DFT results

We ran RPBE//rev-vdW-DF2 on the reaction Al(N(CH3)2)2(iPr-amd)* → Al(N(CH3)2)2* + iPr-amd* on Al-terminated θ-CuAl2(001) (iPr-amd: N,N'-diisopropylacetamidinate) (remark: this method puts whole depositions too far uphill) and found that its reaction energy (each species adsorbed separately) is -0.38 eV.
When the reaction C4H4N* + H2O → pyrrole + OH* at a full inhibitor layer of pyrrole (bound by pyrrole → C4H4N* + ½ H2; 4.0 per nm²) on clean (111) surface of copper (1.48 nm² cell) is calculated with optB88-vdW//r²SCAN+rVV10 (remark: r2SCAN+rVV10 missed its lab check on layers' densities and losses; other bonds change too), the reaction energy (from the separated reactants to the separated products) is 0.57 eV and the desorption energy of the gaseous product is 0.98 eV.
When the reaction CHNH2* → CNH2* + H* on Mo(111) is calculated with r²SCAN+rVV10//rev-vdW-DF2 (remark: not checked against measurements), the reaction energy (each species adsorbed separately) is -0.74 eV.
We ran RPBE//rev-vdW-DF2 on the reaction cyclo[C(CH3)(SiH3)CHCHCHCH]* → cyclo[C(CH3)(SiH2)CHCHCHCH]* + H* on Sc/Si-terminated ScSi(010) (axes c < a < b) (remark: not checked against measurements; the program warned about an electronic state) and found that its reaction energy (each species adsorbed separately) is -0.20 eV.